DFT results

V_O + F near the interface of a-ZrO₂ on a-Al₂O₃, depth in a-Al₂O₃ = 0.1 Å, relative to interface 1; HISS (remark: one site in one model; one charge is only metastable; the glass itself may hold the carrier; the same calculation in HSE06 missed its lab check); ε(0/-1) − E_VBM, a-ZrO₂: 5.89 eV